Calculated properties

Q: What does MS-PBEl give for LiAgO in F-43m, #216?
A: The ΔE<sub>mix</sub> vs. Fm-3m Li<sub>2</sub>O and Fm-3m Ag<sub>2</sub>O is 193.2 meV atom⁻¹.